Calculated properties

Crystal & Space group & Functional & Total magnetic moment per atom [μB/atom] & lab value \\
\hline
lithium ferrite & Imma & r2SCAN+U & 0.36 & Li0.5Fe2.5O4 (alloy, spinel): saturation moment per atom 0.357 μB \\
TlCu2(CN)3 & Cm & r²SCAN & 0.00 & - \\